Simulation summary

TiTaRuAl5 in P4/mmm / PBEsol / density of states within about 0.4 eV of the Fermi level 0.641 states/eV per atom
Rh2PtAl in I-4m2 / PBEsol / density of states within about 0.4 eV of the Fermi level 0.991 states/eV per atom
MoIr8 in I4/mmm / r2SCAN / lattice constant a 8.181 Å / lattice constant c 3.848 Å / density 21.07 g/cm³ / mean distance to the nearest neighbour 2.690 Å / shortest distance between two atoms 2.665 Å
(11-20)-oriented ordered K2Mg0.5Cd0.5Sn surface in P-6m2, 5.2-Å-thick slab / HSE12s / computed band gap 0.52 eV
16H polytype of CdI2 in P63mc, freestanding sheet, number of layers: 2 / r2SCAN+D3(BJ) / ionization energy 6.62 eV
Al5P2AsSb2 in R3m / MACE-MPA-0 (machine-learned potential) / volume 24.4 Å³ per atom
A15 Ta3Si / PET-OMat-S (machine-learned potential) / volume 16.9 Å³ per atom
monoclinic Na3VF6, substitutional Hg on the Na site (7-fold site), with 16.7% mercury / r2SCAN / lattice constant a 5.636 Å / lattice constant b 5.752 Å / lattice constant c 10.15 Å / mean distance from the doped site to its 7 nearest neighbours 2.952 Å / change in volume per atom 8.934 %
CoNi2Te2 in Ibam, (110) surface, 10.3 Å film / r2SCAN+rVV10 / work function 4.48 eV
NaLi2Sb in Fm-3m, neutral Sb vacancy, 32-atom supercell / PBEsol (remark: doubtful: the moment doesn't fit the electron count, so bands are partly filled on this k-mesh) / net spin moment of the cell 0.559 μB / largest spin moment on one atom 0.022 μB
(11-20)-oriented NaAg2TlSe2 surface in P-3m1, 11.1-Å-thick slab / SCAN / electron affinity 3.99 eV
NbVO5 in P-1 / AM05 (remark: doubtful: it includes the strain energy of another functional's geometry) / formation energy -2.60 eV per atom
GaAl2B2P3N2 in Imm2 / PET-MAD-S 1.6 (machine-learned potential) / volume 13.1 Å³ per atom
Na5HCl4 in I4/mmm / HSE06 / formation energy -1.57 eV per atom
MgCN2, (11-20) surface slab, ≈8 Å thick, Mg → Ba substitution at the outermost Mg sites / PBEsol / mean distance to the nearest neighbour 1.505 Å / height between the outermost atoms 7.479 Å / distance from a replaced site to the nearest atom of the rest of the film 2.603 Å
Mg4AuSn in R-3m, substitutional Zn on the Mg site (10-fold site), 1 of 16 replaced / HSE06 / density of states within about 0.4 eV of the Fermi level 0.320 states/eV per atom